[r2SCAN with spin–orbit coupling] SrPdIn4 (space group No. 63), at the r2SCAN equilibrium geometry, lattice constants ordered a < c < b: mean Fermi velocity = 8.53 ×10⁵ m/s
[harmonic transition-state theory on RPBE//rev-vdW-DF2] reaction Rh(hfac)(CO)2* + O* → Rh(CO)2* + CF3C(O)2CHC(CF3)O* on Rh(111), hfac: hexafluoroacetylacetonate (remark: the saddle is only one stage's, and another may be higher; DFT didn't follow the whole path): log10 of the forward rate constant in s⁻¹ (200 °C, per site at unit coverages) = -1.2, log10 of the forward rate constant in s⁻¹ (300 °C, per site at unit coverages) = 1.2, log10 of the forward rate constant in s⁻¹ (400 °C, per site at unit coverages) = 2.8, log10 of the backward rate constant in s⁻¹ (300 °C, per site at unit coverages) = 8.3
[LAK on r2SCAN geometries] amorphous In-Zn-O with In:Zn = 1:2, O atom (bonded to 1 In and 3 Zn; 3.85 Å from the defect) at an O vacancy holding two H (charge +2; as one H on metal and a hydroxyl; the missing O was bonded to 2 In and 2 Zn; nearest metals Zn at 2.0 Å, In at 2.1 Å, In at 2.6 Å, Zn at 3.0 Å and Zn at 3.0 Å) (remark: such values missed their lab check; a learned potential made the glass): quadrupole coupling C_Q of ¹⁷O = 2.95 MHz
[scalar-relativistic r2SCAN] isolated neutral Ar–Pb atom pair, lowest-energy electronic solution found, interaction potential in units of the bare nucleus–nucleus Coulomb energy (remark: not checked against measurements; lacks spin-orbit coupling, which matters here): screening function (1 Å apart) = 0.00858, screening function (1.1 Å apart) = 0.00639, screening function (1.2 Å apart) = 0.00478, screening function (1.3 Å apart) = 0.00358, screening function (1.4 Å apart) = 0.00267, screening function (1.5 Å apart) = 0.00199
[r2SCAN+rVV10] bare Cu(111), reaction Mo(NtBu)2(NMe2)2 → Mo(NtBu)(NMe2)2* + NtBu* (Mo(NtBu)2(NMe2)2 = bis(tert-butylimido)bis(dimethylamido)molybdenum), 1.48 nm² cell (remark: this method missed its lab check on barriers): activation barrier (from the adsorbed state) = 1.16 eV, transition-state energy (relative to the separated reactants) = -0.81 eV
[HSE06 + Boltzmann transport with a constant relaxation time] Zr5Sb4 (space group No. 193), DFT-r2SCAN optimised crystal structure (remark: the same calculation in r2SCAN missed its lab check on Hall coefficients for a constant mean free path; the mean Hall coefficient's sign depends on the scattering that is assumed; so anisotropic that a polycrystal's value can lie far from the mean): ordinary weak-field Hall coefficient at 295 K (negative if electron-like) (field along a) = -9.76 ×10⁻¹⁰ m³/C, ordinary weak-field Hall coefficient at 295 K (negative if electron-like) (field along c) = 8.33 ×10⁻¹⁰ m³/C, ordinary weak-field Hall coefficient at 295 K (negative if electron-like) (averaged over directions) = -3.73 ×10⁻¹⁰ m³/C
[r2SCAN+rVV10] α-cristobalite SiO2(101) with 4.9 single silanols per nm², reaction O-SiH2(NEt2)* → O-SiH3* + EtN=CHMe (β-hydride elimination; following O-H* + SiH2(NEt2)2 → O-SiH2(NEt2)* + HNEt2; the grafted Si is bonded to one O of the surface), 1.63 nm² cell: zero-point correction to the activation barrier = -0.16 eV, zero-point correction to the reaction energy (to the separated products) = -0.24 eV
[rev-vdW-DF2] an adlayer of NO on N/Ti-terminated TiN(100), 1.07 nm² cell: work function (9.3 per nm²) = 5.74 eV, mean Bader charge per adsorbate (9.3 per nm²) = -0.39 e, work function (11.2 per nm²) = 5.90 eV, mean Bader charge per adsorbate (11.2 per nm²) = -0.38 e, work function (15.8 per nm²) = 6.17 eV, mean Bader charge per adsorbate (15.8 per nm²) = -0.36 e
[r2SCAN+rVV10] free-standing (110) film of 10 cation layers cut from zinc blende (F-43m) AlN, 5 H2O adsorbed per side per 54 Å², (2×2) surface unit cell, indices of the 4.4 × 4.4 × 4.4 Å bulk cell (remark: the same calculation in HSE06 missed its lab check; sensitive to the arrangement of H; the k-mesh can miss a band edge): ionisation energy (from the bulk band edge, mean of both faces) = 6.63 eV
[LAK on r2SCAN geometries] amorphous InGaZnO4 (a-InGaZnO4), O atom (bonded to 1 In, 1 Ga and 1 Zn; 2.50 Å from the defect) at an O vacancy holding two H (charge +2; as one H on metal and a hydroxyl; the missing O was bonded to 1 In, 1 Ga and 1 Zn; nearest metals Zn at 1.9 Å, Ga at 2.0 Å, In at 2.5 Å, Ga at 2.7 Å and Ga at 3.1 Å) (remark: such values missed their lab check; a learned potential made the glass): quadrupole coupling C_Q of ¹⁷O = 4.92 MHz
[PBE0-D3(BJ)] gas-phase reaction TiCl(OMe)3 → Ti(OMe)3 + Cl: bond dissociation enthalpy at 298 K = 415.8 kJ/mol, reaction entropy at 298 K and 1 bar = 173 J/(mol K)
[transition-state theory on optB88-vdW//r2SCAN+rVV10] non-crystalline HfO2 with 6.7 surface OH groups per square nanometer, tetrakis(dimethylamido)hafnium adsorbed on a full inhibitor layer of 2,2,6,6-tetramethyl-3,5-heptanedione (enol) (bound by Hthd + OH* → C11H19O2* + H2O; 1.7 per nm²), supercell area of 1.19 nm² (remark: not checked against measurements; one patch of a glass that a learned potential made; with estimated vibrations): log10 of the rate constant of molecular desorption in s⁻¹ (150 °C) = 9.5, log10 of the rate constant of molecular desorption in s⁻¹ (250 °C) = 11.4, log10 of the rate constant of molecular desorption in s⁻¹ (350 °C) = 12.6
[HSE06 on r2SCAN+rVV10 geometries] freestanding (001)-oriented monoclinic ZrO2 (P21/c) thin film with a thickness of 6 cation layers, HCl adsorbed on both faces, 1 per 27 Å² on each (remark: this method missed its lab check; sensitive to the arrangement of H; the k-mesh can miss a band edge): ionisation energy (from the bulk band edge, face with the higher vacuum level) = 8.38 eV, ionisation energy (from the bulk band edge, face with the lower vacuum level) = 8.34 eV
[r2SCAN meta-GGA] two-Si-backed N dangling-bond trap near the Si4O5N2-on-Si(001) interface, 3.7 Å into the amorphous Si4O5N2 from interface 2, total charge 0, reaction: N• + H2 → N-H + H (remark: one path at one site in one model; not checked against measurements): reverse barrier = 0.65 eV
[rev-vdW-DF2] stack of α-In2Se3-type Ga2Se3 (fourfold side down), α-In2Se3-type Ga2Se3 (fourfold side down) and α-In2Se3-type Ga2Se3 (fourfold side up) (bottom to top) in AbBcA BaAcB AcBbA stacking, bottom-up stacking notation, uppercase anions (remark: not checked against measurements; rough, as the gap is nearly or fully closed): mean electrostatic potential at layer 2's atoms minus layer 1's (from the bottom) = -849.9 mV, mean electrostatic potential at layer 3's atoms minus layer 2's (from the bottom) = 30.7 mV
[ωB97X-D3(BJ)] gaseous WO2H2⁻, doublet, anion of: dihydridodioxotungsten: zero-point energy = 0.502 eV, lowest harmonic wavenumber = 287 cm-1, highest harmonic wavenumber = 1878 cm-1
[PBEsol + Boltzmann transport with a constant mean free path] Ca5Au2 (space group No. 15), r2SCAN-optimized geometry with lattice parameters b < c < a (remark: not checked against measurements): transverse orbital magnetoresistance Δρ/ρ (averaged over three axes, with field times mean free path at 100 T nm) = 4.4 %, transverse orbital magnetoresistance Δρ/ρ (averaged over three axes, with field times mean free path at 1000 T nm) = 90 %, longitudinal orbital magnetoresistance Δρ/ρ (averaged over three axes, with field times mean free path at 100 T nm) = 2.9 %, longitudinal orbital magnetoresistance Δρ/ρ (averaged over three axes, with field times mean free path at 1000 T nm) = 46 %
[r2SCAN+rVV10] Si(100)-(2×1), with one H on each dimer atom, etch step (*Ge)(*Si)(*SiH)SiF + HF(g) + H2O(g) → (*Ge)(*SiH)SiF2 + *SiH + H2O(g) (HF breaking the Si-Si back bond, with H2O as the proton's relay; Ge in place of one of the site's Si neighbours), 1.18 nm² cell: length of the new Si-F bond in the product = 1.60 Å, length of the new Si-H bond in the product = 1.49 Å
[r2SCAN meta-GGA] amorphous multicomponent oxide with In, Ga and Zn cations in a mole ratio of 3:1:2, O atom (bonded to 2 In and 2 Zn; 3.12 Å from the defect) at interstitial H (charge +1; as a hydroxyl; nearest metals In at 2.6 Å, In at 2.7 Å, In at 2.8 Å, Ga at 2.8 Å and In at 2.9 Å) (remark: not checked against measurements; a learned potential made the glass; without the cell's charged background, about 0.2 eV higher per unit of positive charge; with the core hole its sign may differ): initial-state O 1s binding-energy shift (relative to its element's mean in the defect-free film) = 0.14 eV, initial-state O 1s binding-energy shift (relative to the same atom without the defect) = 0.17 eV
[HSE06 + Boltzmann transport with a constant mean free path] Ca3Hg2 (space group No. 127), DFT-r2SCAN optimised crystal structure (remark: the same calculation in r2SCAN missed its lab check): ordinary weak-field Hall coefficient at 295 K (negative if electron-like) (field along a) = -1.22 ×10⁻¹⁰ m³/C, ordinary weak-field Hall coefficient at 295 K (negative if electron-like) (field along c) = 4.50 ×10⁻¹⁰ m³/C, ordinary weak-field Hall coefficient at 295 K (negative if electron-like) (averaged over directions) = 0.689 ×10⁻¹⁰ m³/C
[r2SCAN+rVV10] bare MgO(100), W atom (bonded to 6 F, and to O of the surface) of intact adsorbed WF6, coverage 0.71 per nm² (remark: a bond of the surface opens): shortest bond length W-F = 1.86 Å, longest bond length W-F = 1.93 Å, bond length W-O (to the surface) = 1.94 Å, height above the adsorbate-free surface's top heavy atom = 2.4 Å
[rev-vdW-DF2//r2SCAN+rVV10] LaF3(0001), reaction La* + 3 F* + 2 SiI4(g) → La vacancy + LaFI2(g) + 2 SiFI3(g) at a top La atom (originally bonded to 9 F), 1.33 nm² cell (remark: r2SCAN+rVV10 missed its lab check on which materials etch): overall reaction energy per atom removed = 4.60 eV
[r2SCAN on HSE06 geometries] α-Al2O3, Al-site Cr, charge 0, spin 3/2, about C3 symmetry, nucleus: O with 3 Al at 1.85 to 1.99 Å and 1 Cr at 1.99 Å, 1.99 Å from the atom with the most spin, mean of 3 alike (remark: in a test radical the isotropic part was over 25% off the all-electron value): isotropic ¹⁷O hyperfine coupling a = -0.15 MHz, axial ¹⁷O hyperfine coupling b (A∥ = a + 2b) = 0.99 MHz
[ωB97M-V//ωB97X-D3(BJ)] dissociative electron attachment to gas-phase CdO yielding O⁻ and Cd (remark: not checked against measurements; spin-contaminated; the neutral has a lower form): thermochemical threshold energy at 0 K = -0.64 eV
[ωB97X-D3(BJ)] product complex of the gas-phase reaction WF6 + Si(OH)(CH3)(OSiH3)2 → W(OSi(CH3)(OSiH3)2)F5 + HF, singlet; second reactant: a molecular model of a silanol beside a methyl; surface modeled: a low-k organosilicate: entropy at 298 K and 1 bar relative to the separated reactants = -163.2 J/(mol K), total Hirshfeld charge on the first reactant's atoms = -0.09 e
[r2SCAN+rVV10] AlCl3 at the clean hexagonal La2O3(0001) surface, molecular adsorption, coverage 0.83 nm⁻²: deformation energy of the surface = 0.51 eV, deformation energy of the adsorbate = 0.65 eV, interaction energy of the deformed adsorbate and surface = -4.75 eV, nonlocal dispersion term of the adsorption energy = -0.38 eV, zero-point energy change on adsorption = 0.04 eV, highest harmonic wavenumber of the adsorbate = 757 cm-1
[ωB97M-V//ωB97X-D3(BJ)] gaseous GeH2(OH2), name: aquadihydridogermanium: change in the cation's energy on relaxing from the neutral's geometry = -0.77 eV
[rev-vdW-DF2] bare Ru(0001), ordered monolayer of the thiol C10H5F17S (R-SH → RS* + ½ H2, R = 1H,1H,2H,2H-perfluorodecyl), 2.27 molecules per nm², 1 per cell (remark: this kind of calculation missed its lab check; such tilts were far too large): tilt of the tails from the surface normal = 56 degrees
[r2SCAN+rVV10] single Ir adatom at an A-type step on Ir(111) with 50% In in the edge row, at every other site (remark: this method missed its lab check on metal adatoms; the added element's arrangement is assumed; one such structure, met by chance): adsorption energy from the free atom, once it has entered or rearranged the surface = -7.942 eV
[HSE06 ΔSCF] SiO2 on (001) silicon, Si atom (bonded to 1 F at 1.58 Å and 3 O at 1.60 to 1.62 Å; bonded to the added F; 3.2 Å into the amorphous SiO2 from the interface) at a Si dangling bond (backed by three O) with added F (charge 0; 2.9 Å into the amorphous SiO2 from the interface) in a stack (remark: atoms' shifts narrowly missed their lab check; one small model of the interface; the frozen core made Si's shifts 12% too large in test molecules; includes this model's interface dipole): core-level Si 2p binding-energy shift (relative to the mean line inside the Si without the defect) = 4.38 eV
[r2SCAN-D4/SMD//B3LYP-D4] the aqueous oxidation of the Ga-As bond of Ga(OH)2(H2O)-AsH2 (a cluster model of GaAs) by H2O2, no further explicit waters, etchant at 1 mol/L, multistep oxidation (remark: this method missed its lab check; B3LYP-D4 and ωB97M-V disagree, so the saddle may be misplaced; the metal has fewer neighbors than in many solids, so may react far more easily than its film; the metal may hold too few waters; ωB97M-V's barriers on metals are below measured ones): Gibbs energy barrier at 25 °C (largest rise from the reactants or any minimum reached first) = 65.5 kJ/mol, log10 of the Eyring rate per bond in s⁻¹ (25 °C, 1 mol/L of etchant) = 1.3
[DFT-LDA] α-PbO2-phase TiO2 with 1 B on the Ti sublattice and 1 F on the O sublattice per 8-f.u. supercell, stress-free, lowest-energy arrangement identified (remark: the same calculation in r2SCAN+rVV10 missed its lab check; these methods wrongly put other TiO2 phases below rutile; the α-PbO2-type cell's phonons weren't tested): energy relative to the rutile phase = 2.9 meV per formula unit